According to PBEsol on HSE06 geometries, the mean line of the regular In atoms inside the amorphous InGaZnO4 in a stack of model 2 of the amorphous SiO2/amorphous InGaZnO4 heterostructure (remark: one small model of the interface) has an RMS deviation of per-atom initial-state In 3d shifts from their mean of 0.25 eV.
At the PBEsol on HSE06 geometries level, the mean line of the regular In atoms inside the In0.5Ga0.5As in a stack of coherently strained In0.5Ga0.5As on InP(001) (remark: one small model of the interface; the alloy is an ordered stand-in) shows an RMS deviation of per-atom initial-state In 3d shifts from their mean of 0.01 eV.